DFT results

WC gives O6Sc2SnSr (R32) (remark: doubtful: it includes the strain energy of another functional's geometry) a formation energy of -2.94 eV atom⁻¹. optB86b-vdW gives F6KRb2Sc (I4/m) (remark: doubtful: it includes the strain energy of another functional's geometry) a formation energy of -3.47 eV atom⁻¹. GGA-PBE predicts that HfSi8Ta3 (Amm2) has a formation energy of -0.33 eV atom⁻¹. vdW-DF-cx predicts that O6Pb2RuSn (Pmm2) (remark: doubtful: it includes the strain energy of another functional's geometry) has a formation energy of -1.27 eV atom⁻¹. PET-OMat-S (machine-learned potential) predicts that C2SiTi (P63mc) has a formation energy of -0.08 eV atom⁻¹. GGA-PBEsol gives Se4SiSn (C2) a formation energy of -0.25 eV atom⁻¹. GGA-PBEsol gives PbSiC2 (P63mc) a formation energy of 0.81 eV atom⁻¹. r²SCAN predicts that C3Si3Sn2Ti2 (R3m) has a formation energy of 0.28 eV atom⁻¹. PBEsol+D3 gives CuH2KO2 (C2) (remark: doubtful: it includes the strain energy of another functional's geometry) a formation energy of -0.98 eV atom⁻¹. r²SCAN predicts that Ga5InN6 (R3) has a formation energy of -0.53 eV atom⁻¹. GGA-PBEsol gives AsIn8P7 (R3) a formation energy of -0.10 eV atom⁻¹. GGA-PBEsol predicts that Pb2SbVO6 (Pmm2) has a formation energy of -1.60 eV atom⁻¹.